DFT results

zincblende BP, point defect Al_{B}, neutral, 1e20 defects/cm³ by PBEsol (partly with r2SCAN force constants) + T-matrix and Boltzmann transport (remark: the same calculation in r2SCAN missed its lab check) -> lattice thermal conductivity κL at 300 K for a boundary mean free path of 20 nm 26.3 W m⁻¹ K⁻¹, lattice thermal conductivity κL at 300 K for a boundary mean free path of 100 nm 59.4 W m⁻¹ K⁻¹, lattice thermal conductivity κL at 300 K for a boundary mean free path of 1000 nm 116 W m⁻¹ K⁻¹
tetragonal Ti₃Si (P4₂/n, No. 86) by RPBE//rev-vdW-DF2 -> enthalpy of formation at 298 K (harmonic approximation) -0.493 eV atom⁻¹
oxygen-deficient Zn-doped rutile TiO₂ (1 Ti-site Zn and 1 O vacancy in 12 f.u.), lowest arrangement found, stress-free, space group Pm, the ideal rutile cell's axes a ≤ b by PBEsol on r2SCAN+rVV10 geometries (remark: this method missed its lab check) -> aa component of the electronic dielectric tensor 6.64, ε^∞_bb 6.64, optical-frequency dielectric constant for E ∥ c 7.72
the gas-phase dissociation RhOF → RhO + F by CCSD(T)//ωB97X-D3(BJ) (remark: not checked against measurements; some of this molecule's thresholds have a large triples correction) -> BDE(0 K) 4.13 eV
dissociation of adsorbed cyclo[CH(SiI₂)CHCHCHCH] into adsorbed Cp and SiI₂ on the Ni-terminated (100) surface of δ-Ni₂Si (lattice parameters b < a < c) by harmonic transition-state theory on RPBE//rev-vdW-DF2 -> log10 of the rate constant of the forward reaction in s⁻¹ at 200 °C 0.6, log10 of the rate constant of the forward reaction in s⁻¹ at 300 °C 3.0, log10 of the rate constant of the forward reaction in s⁻¹ at 400 °C 4.7
NH₃* → NH₂* + H* on Mo(110) precovered with 8.9 Cl/nm², 1.12 nm² cell by rev-vdW-DF2 (remark: the barrier may be too high, as the path starts above the reactants' lowest state) -> breaking N-H bond distance at the TS 1.33 Å, abs(ν_imag) at the TS, rigid slab 1265 cm^-1, transition-state net Bader charge of the adsorbate -0.27 e, E_ZPE(TS) − E_ZPE(IS) -0.17 eV
amorphous In-Ga-Zn-O (In:Ga:Zn = 1:2:1), O atom (neighbours Ga at 1.84 Å (which has 4 O), Ga at 1.93 Å (5 O), In at 2.10 Å (5 O), Zn at 2.30 Å (5 O)), defect-free, quenched sample 1, 1 eV broadening, energy scale calibrated to ZnO's measured peak by r2SCAN with half a core hole (remark: such values missed their lab check; a learned potential made the glass) -> oxygen K-edge XAS onset (0.25 Mb cross-section threshold) 532.81 eV, O K-edge XAS centroid (528–548 eV) 539.13 eV, oxygen K-edge absorption peak energy (1st of 2 peaks) 535.1 eV, O K-edge NEXAFS peak energy (2nd peak out of 2) 537.7 eV
reaction [MoO₂Cl(OH)(H₂O)₂] + Cl⁻ + H⁺ ⇌ [MoO₂Cl₂(H₂O)₂] + H₂O in aqueous solution by ωB97M-V/SMD//B3LYP-D4 with no outer waters and a literature proton hydration energy (remark: not checked against measurements, and ωB97M-V/SMD's mean absolute error on binding constants is 8.1 log units) -> log_10 K (25 °C) 3.0, standard reaction Gibbs energy at 25 °C -17.4 kJ mol⁻¹
gaseous GaHPh, name: hydrido(phenyl)gallium by ωB97M-V//ωB97X-D3(BJ) (remark: not checked against measurements) -> first adiabatic ionization energy 6.24 eV
baddeleyite-type HfO₂, Hᵢ–Hᵢ complex, charge 0, C1 symmetry, local vibrational mode: the 2nd highest of 4, a rattling of H2 mixed with its rotation, which is far from harmonic by r²SCAN -> change in harmonic vibrational wavenumber upon substituting deuterium for both hydrogen atoms in the defect -356.4 cm^-1, harmonic isotopic frequency ratio ω_H/ωD (D substituted at both H sites of the defect) 1.399
HfO₂:Fe (18.8 cat%) in the monoclinic P21/c phase with compensating V_O on 4.69% of sites, stress-free, one quasi-random Hf26Fe6O61 cell by r2SCAN+rVV10 (remark: an electronic state is unsure) -> direction-averaged clamped-strain static permittivity 18.0, smallest eigenvalue of the static εr tensor at zero strain change 15.6, intermediate principal component of the static permittivity tensor (clamped) 19.0, ε_max^S (static, largest principal value) 19.3
Ru, substitutional vanadium atom by GGA-PBEsol (remark: this method missed its lab check) -> relaxation volume ΔV_rel -0.5 Å³, dE_f/dε for biaxial strain in the (001) plane, tension positive 22 meV/%, strain derivative of the defect formation energy under uniaxial tension along [100] 8 meV/%
Heusler Pd2ZrAl (Fm-3m) by LAK (remark: not checked against measurements; the lattice has imaginary phonons at 295 K in one or more functionals) -> ρ₀λ figure of merit in the constant-mean-free-path approximation 11.7 ×10⁻¹⁶ Ω m²
Y dissolved interstitially in amorphous silicon nitride SiN:H with 20% H, charge +2, Fermi level at mid-gap, mean over cells' lowest sites by r²SCAN (remark: not checked against measurements; the glass is a bond-switching model; charge or spin leaves the guest in some cells) -> solution energy relative to bulk Y -0.16 eV, dissolution energy with respect to a free Y atom -4.27 eV
Mg(EtCp)2 adsorbed on bare Cu(111), coverage 0.67 per nm², intact by rev-vdW-DF2 (remark: at best metastable, as a reacted form is lower in r2SCAN+rVV10) -> minimum C-Cu distance between adsorbate C and surface Cu 2.44 Å
gaseous Si(nPr)F3, name: trifluoro(propyl)silane by ωB97M-V//ωB97X-D3(BJ) -> C 2p weight in the hole orbital created by vertical ionization 68 %, F 2p weight in the hole orbital created by vertical ionization 11 %, H 1s weight in the hole orbital created by vertical ionization 10 %, Si 3s weight in the hole orbital created by vertical ionization 4 %, RMS radius of the orbital vacated by vertical ionization 1.9 Å